* Ruddlesden-Popper Ba4Ti3O10, (001) film at 0% biaxial strain, space group Fmm2: DFT-PBEsol (remark: not checked against measurements) wavenumber of the lowest-lying optic mode at the Brillouin-zone centre (34-atom cell, no LO–TO splitting) 62 cm-1, highest Γ-point optical phonon frequency (34-atom cell, without LO-TO splitting) 755 cm-1
* zincite (zinc monoxide), Ga-Na pair (Ga(Zn)–Na(Zn)), most stable configuration of each charge state: DFT-HSE06 (remark: not checked against measurements) V_rel (q = 0) 4.4 Å3, slope of the defect formation energy versus biaxial strain in the (001) plane (tensile positive) for charge state 0 -61 meV/%, strain derivative of the defect formation energy for uniaxial stress along [100] (tensile strain positive), charge state 0, minimum over defect orientations -24 meV/%, strain derivative of the defect formation energy for uniaxial stress along [100] (tensile strain positive), charge state 0, maximum over defect orientations -13 meV/%
* AlTi2C (No. 194), interstitial Zn (Zn(i)) diffusion: PBEsol on r2SCAN geometries (remark: not checked against measurements) E_m in the (001) plane 0.35 eV, upper bound on the migration barrier for three-dimensional diffusion 7.07 eV, solution energy at the highest saddle point, relative to bulk Zn 0.83 eV
* aqueous cleavage of the Si-Si bond of SiH-Si at a corner of a ten-atom cage cut from silicon and capped with H, as on a (111) face (a cluster model of silicon) by water (helped by NH3), 1 M etchant, +3 explicit H2O, direct reaction, no adduct formed: ωB97M-V/SMD//B3LYP-D4 (remark: this method missed its lab check) Gibbs energy change ΔG for forming the prereaction complex from the separated reactants at 25 °C 25.5 kJ mol⁻¹, G(TS1) − G(separated reactants) for Si–O formation, Si–Si cleavage and H transfer at 25 °C 79.0 kJ mol⁻¹, ΔG(separated reactants → intermediate) at 25 °C, with the bond cleaved and a new substituent on the central atom 67.4 kJ mol⁻¹, Gibbs free energy change from the isolated reactants to the second transition state (hydrogen transfer) at 25 °C 88.8 kJ mol⁻¹, ΔG_PC relative to isolated reactants (T = 25 °C) -11.2 kJ mol⁻¹
* Si2N2O (Cmc21), B on Si's site next to O on N's site, charge -1, spin 1/2, about C1 symmetry, nucleus: Si with 1 O at 1.65 Å and 3 N at 1.69 to 1.75 Å, 3.07 Å from the atom with the most spin: PBEsol on HSE06 geometries (remark: this charge is never the stable one) N↑ − N↓ in the atom's Voronoi cell 0.040 electrons
* aqueous oxalic acid attack breaking the Mo-O bond of MoO2(OH)-OMoO2OH (MoO3 cluster model), pathway with the entering group first bound to the metal, at 1 M etchant with 3 more explicit waters: LC-ωPBE-D3(BJ)/SMD//B3LYP-D4 (remark: this method missed its lab check; rough, as its top isn't a saddle; the metal has fewer neighbors than in many solids, so may react far more easily than its film; the metal may hold too few waters; ωB97M-V's barriers on metals are below measured ones; forms with a further bridge, which can be much lower, were left out) ΔG‡(25 °C, largest rise from reactants or any earlier minimum) 36.8 kJ mol⁻¹, log10 of the reaction rate per bond in 1/s from the Eyring equation at 25 °C with 1 M etchant 6.4
* beta-Ga2O3 (C2/m), F on O's site next to Li on Ga's site, charge +2, spin 3/2, on the Ga site with 4 O at a mean 1.84 Å and the O site with 4 Ga at a mean 2.01 Å, about Cs symmetry, nucleus: Ga with 6 O at 1.93 to 2.06 Å, 2.02 Å from the atom with the most spin, mean of 2 alike: r2SCAN on HSE06 geometries (remark: the ground state is unsure; the isotropic part lacks core polarization; in a test radical the isotropic part was over 25% off the all-electron value) ⁶⁹Ga isotropic hyperfine coupling -22.4 MHz, Ga-69 dipolar hyperfine constant A_dip (A∥ = A_iso + 2A_dip) -0.29 MHz
* ZnMgO2 (No. 26), Cd substitutional on Zn (Cd(Zn)), alloy with ordered site occupancies: r2SCAN with HSE06 band edges (remark: a further charge may be stable) only stable charge state 0.00 e
* elemental ruthenium (No. 194), N_i–P_Ru defect pair, supercell of 96 sites, d_pair = 2.48 Å, no host neighbors in common, CN(N–Ru) = 5: PBEsol on rescaled r2SCAN geometries (remark: not checked against measurements; the interaction reaches far, so further shells and periodic images may matter) binding energy E_b (positive values indicate an attractive interaction) 0.250 eV
* amorphous oxide with a metal composition of In:Ga:Zn = 3:1:2, Zn atom (bonded to 4 O; to 5 O without the defect; 2.07 Å from the defect) at an O vacancy holding one H (charge -1; as H on metal; the missing O was bonded to 1 In and 3 Zn; nearest metals Zn at 1.7 Å, Zn at 1.9 Å, In at 2.0 Å, Zn at 2.1 Å and Zn at 3.3 Å): DFT-r2SCAN (remark: not checked against measurements; a learned potential made the glass; it may ionize in a larger cell; metals trap two of the electrons, and in HSE06 such forms are almost never as stable as charge +1; without the cell's charged background, about 0.2 eV higher per unit of positive charge; with the core hole its sign may differ) initial-state zinc 1s core-electron binding energy minus its mean value in the film without defects 0.49 eV, initial-state zinc 1s core-electron binding energy minus that of the same atom without the defect 0.66 eV
* (44-83) TB in TaN (WC structure): DFT-r2SCAN (remark: a lower structure may exist) shortest nitrogen-nitrogen distance 2.64 Å, shortest N–Ta interatomic distance 1.95 Å, shortest tantalum-tantalum distance 2.78 Å
* Si(111), with one H on each top Si atom, etch step (*Si)3Si(CH3) + HCl(g) → (*Si)2SiCl(CH3) + *SiH (HCl breaking the Si-Si back bond), 1.15 nm² cell: r2SCAN+rVV10 (remark: not checked against measurements) ΔE_ads prior to reaction (< 0 when bound) -0.14 eV, E(product) − E(separated reactants) 0.24 eV
* C interstitial near the nitrided SiO2/4H-SiC interface on the polar faces, 5.6 Å into the amorphous SiO2 from interface 2, the C face, (000-1), of 4H-SiC against nitrided SiO2, bonded to 2 O + 1 Si at charge +2, bonded to 1 O + 2 Si at charge -2: DFT-HSE06 (remark: one site in one model; includes a wider rearrangement of the stack; its rebonding leaves an atom further out short of a bond; involves a charge that breaks a bond of the interface's own; the defect moves or rebonds away from this site; not converged with the cell's size; this method missed its lab check; includes rebonding) vertical -1 → 0 trap level referenced to the VBM of 4H-SiC 1.03 eV, lattice relaxation energy following the vertical -1 → 0 transition 1.64 eV, total mass-weighted displacement, 0/-1 22.4 amu^½ Å
* surface reaction HCN_ads → CN_ads + H_ads on single-crystal Rh(100): optB88-vdW//rev-vdW-DF2 (remark: not checked against measurements) ΔE_rxn (species adsorbed separately) -0.06 eV
* trinickel aluminide (No. 221), interstitial S (S(i)) diffusion: RPBE on rescaled r2SCAN geometries (remark: not checked against measurements; run without spin, though r2SCAN would give the crystal moments) activation barrier for 3D migration neglecting zero-point vibrational energy 1.61 eV, E_m for 3D diffusion (incl. r2SCAN ZPE) 1.57 eV
* zinc-blende GaAs (F-43m), Pt on Ga's site, charge -2, spin 1/2, about Cs symmetry, nucleus: Ga with 4 As at 2.44 to 2.48 Å, 4.02 Å from the atom with the most spin, mean of 2 alike: r2SCAN on HSE06 geometries (remark: the isotropic part lacks core polarization; in a test radical the isotropic part was over 25% off the all-electron value) ⁶⁹Ga isotropic hyperfine coupling 44.9 MHz, Ga-69 dipolar hyperfine constant A_dip (A∥ = A_iso + 2A_dip) 3.42 MHz